Calculated properties

Task: estimate the PET-OMAD-S (machine-learned potential) result for CdZn5STe5 (Cm).
Answer: atomic volume 27.4 Å^3/atom

Task: estimate the r²SCAN result for MgNi3Sc4 (Im-3m).
Answer: DOS near E_F (about ±0.4 eV) 0.649 states/eV per atom, Hill-averaged shear modulus G_H 50.91 GPa, E_VRH 129.2 GPa, frequency of the highest optical mode at Γ in the computed cell 388.3 cm^-1, MgSc–NiSc mixing energy (Pm-3m endmembers as reference) 101.6 meV per atom and Poisson's ratio (Hill) 0.269